Simulation summary

Calculations on the reaction Ru(dmbd)(CO)3(g) + 10 N2O(g) → Ru(s) + 4 CO2(g) + 5 CO(g) + 5 H2(g) + 10 N2(g) (dmbd: 2,3-dimethylbutadiene) with ωB97M-V with measured sublimation enthalpies (remark: this method missed its lab check) yield a reaction enthalpy at 298 K of -26.39 eV.

With ωB97M-V with measured sublimation enthalpies, we obtain for the reaction Rh(acac)3(g) + 69/2 H2O2(g) → Rh(s) + 15 CO2(g) + 45 H2O(g) (acac: acetylacetonate) (remark: this method missed its lab check) a reaction enthalpy at 298 K of -112.61 eV.

With ωB97M-V with measured sublimation enthalpies, we obtain for the reaction Mo(PhEt)2(g) + 11 CH3OH(g) → Mo(s) + 11 CO(g) + 16 CH4(g) (PhEt: ethylbenzene) (remark: this method missed its lab check) a reaction enthalpy at 298 K of -4.30 eV.

With ωB97M(2) with measured sublimation enthalpies and rev-vdW-DF2's formation energy of the solid, we obtain for the reaction WBr5(g) + 2 SiH3N(CH3)2(g) → WSi2(s) + 2 HN(CH3)2(g) + 5/2 Br2(g) + 2 H2(g) (remark: the same calculation in ωB97M-V missed its lab check) a reaction enthalpy at 298 K of 2.79 eV.